First-principles data

At the DFT-r2SCAN level, orthorhombic LiRhAs in Pnma, orthorhombic shows a calculated density of 6.63 g/cc, a decomposition energy ΔEd (compound minus competing phases) of -23 meV atom⁻¹, a cohesive energy of 4.01 eV atom⁻¹ and a D(EF) of 0.44 per eV per atom.